Task: estimate the DFT (r2SCAN) result for C15 Laves phase TaV2.
Answer: spin moment of Ta 0.00 μB and spin moment of V 0.00 μB

Q: What does HSE06+D3 give for hexagonal Ta-Mn compound TaMn2 (P63/mmc, hexagonal)?
A: The spin moment of Ta is 0.12 μB and the spin moment of Mn is 3.74 μB.